PBEsol on HSE06 geometries run on alpha-aluminum oxide, substitutional Os impurity at the Al site, charge -2, spin 1/2, about C1 symmetry, nucleus: O with 4 Al at 1.84 to 2.05 Å, 4.78 Å from the atom with the most spin (remark: this charge is never the stable one) finished: Fermi contact hyperfine coupling a_iso of ¹⁷O = -21.0 MHz, axial component of the ¹⁷O hyperfine tensor, (A∥ − A_iso)/2 = -1.30 MHz, quadrupolar coupling constant χ of oxygen-17 = 3.51 MHz, ∫(ρ↑ − ρ↓) dV over the atom's Voronoi cell = 0.011 electrons